DFT results

Crystal & Symmetry & System & Functional & Remark & Equilibrium charge state q at the dislocation core for E$_F$ = E$_{VBM}$ + E$_g$/2 [e] & Most stable charge state in the bulk with the Fermi level at mid-gap [e] \\
\hline
silicon & Fd-3m, cubic & oxygen interstitial at the 30° Shockley partial, Burgers vector 1/6⟨112⟩, line along ⟨110⟩, glide plane (111), core structure: glide set, with its core atoms paired along the line, one defect per 15.4 Å of line & HSE06 on r²SCAN geometries & not checked against measurements & 0.00 & 0.00 \\